Calculated properties

| Crystal | Symmetry | System | Theory | Remark | a_iso(²⁷Al) [MHz] | Axial part b of the aluminum-27 hyperfine interaction (A∥ = A_iso + 2b) [MHz] |
|---|---|---|---|---|---|---|
| wurtzite AlN | P63mc | Be on Al's site next to Zr on Al's site, charge +1, spin 1/2, about C1 symmetry, nucleus: Al with 4 N at 1.87 to 1.90 Å, 1.89 Å from the atom with the most spin, the higher in isotropic coupling's size of 2 such | r²SCAN on HSE06 geometries | the isotropic part lacks core polarization | -27.7 | 0.79 |